Calculated properties

| formula | symmetry | case | theory | remark | result |
|---|---|---|---|---|---|
| pristine MgO(100) | - | ordered monolayer of the amine C4H11N (R-NH2 → RNH2*, R = butyl), 4.55 molecules/nm², 2 per cell | rev-vdW-DF2 | this kind of calculation missed its lab check; such changes were mostly too negative | change in work function on coating (the step in the vacuum level, with no band bending) -1.53 eV |
| Ti | P63/mmc | La migration by the vacancy mechanism, on Ti's site, paired with a vacancy of Ti | r2SCAN | not checked against measurements | migration barrier (within the (001) plane) 1.26 eV; upper bound on the migration barrier (in all three dimensions) 1.32 eV; top of the highest hop in which the guest moves (above the lowest guest-vacancy pair) 1.26 eV; solute-vacancy binding energy (positive if they attract) 1.21 eV |